Simulation summary

formula & space group & functional & theoretical band gap [eV] \\
\hline
monoclinic AuHg₂CsSi₂Te₆ & P2/c & r2SCAN+rVV10 & 0.93 \\